SrCaZnN2 in I4mm by PBEsol+D3(BJ) (remark: doubtful: it includes the strain energy of another functional's geometry) -> enthalpy of formation -0.74 eV per atom
IrNb7 in I4/mmm by HSE06 -> enthalpy of formation -0.28 eV per atom
OTiZr3 in Pm-3m by SCAN+rVV10 -> enthalpy of formation -1.23 eV per atom
Cu2HgSiSe4 in I-42m by OFR2 -> enthalpy of formation -0.31 eV per atom
RbAlS2 in Ama2 by SG4 -> enthalpy of formation -1.22 eV per atom
Ag3Au in Pmm2 by SCAN+rVV10 (remark: doubtful: it includes the strain energy of another functional's geometry) -> enthalpy of formation -0.05 eV per atom
CuGeSn in F-43m by PBEsol -> enthalpy of formation 0.06 eV per atom
W3N2 in R-3m by HSE06 -> enthalpy of formation -0.17 eV per atom
ordered Cs0.5Rb0.5InO2 in I-4 by r2SCAN -> enthalpy of formation -1.68 eV per atom
Hf3Zn in Pm-3m by SG4 -> enthalpy of formation -0.09 eV per atom
HgK2Te2 in I4/mmm by PBEsol -> enthalpy of formation -0.67 eV per atom
AsB4N3 in P-43m by RPA@r²SCAN -> enthalpy of formation -0.30 eV per atom
AsCsZn in C2/m by r2SCAN -> enthalpy of formation -0.56 eV per atom
Cl2CsF2In in P4/mmm by PBEsol+D3(BJ) -> enthalpy of formation -2.16 eV per atom
Al3Co5 in Im-3m by LDA (remark: doubtful) -> enthalpy of formation -0.45 eV per atom
Ca2SnSe3 in P-3m1 by OFR2 -> enthalpy of formation -1.54 eV per atom